Calculations on the reaction Ru(Me-amd)2(CO)2* → Ru(Me-amd)(CO)2* + Me-amd* on Ru(10-15) precovered with 17.7 Si per nm² (1.69 nm² cell, Me-amd: N,N'-dimethylacetamidinate) with harmonic transition-state theory on RPBE//rev-vdW-DF2 (remark: the surface itself rearranges; the layer is metastable; DFT didn't follow the whole path) yield a log10 of the forward rate constant in s⁻¹ (200 °C) of 6.8, a log10 of the forward rate constant in s⁻¹ (300 °C) of 7.7, a log10 of the forward rate constant in s⁻¹ (400 °C) of 8.3 and a log10 of the reaction probability per collision from the gas (300 °C) of -14.5.